Calculated properties

Task: estimate the rev-vdW-DF2 result for CuI adsorbed on the Al-terminated θ-CuAl2(001) surface.
Answer: shortest bond from adsorbate Cu to surface Cu 2.38 Å, shortest bond from adsorbate Cu to surface Al 2.47 Å, shortest bond from adsorbate I to surface Al 2.84 Å and Cu-I bond length within the adsorbate 2.55 Å

Q: What does rev-vdW-DF2 give for bis(1-dimethylamino-2-propoxo)copper adsorbed on bare Cu(111) (undissociated, 0.67 molecules/nm²) (remark: partly dissociated, with a bond stretched by over 18%)?
A: The shortest bond from adsorbate Cu to surface Cu is 2.50 Å.